DFT results

When Fe substituting for Mn (Fe_Mn) in BMn2 (I4/mcm) (1 in every 16 substituted) is calculated with OFR2 (remark: doubtful: it includes the strain energy of another functional's geometry), the ΔE_sub is -0.09 eV.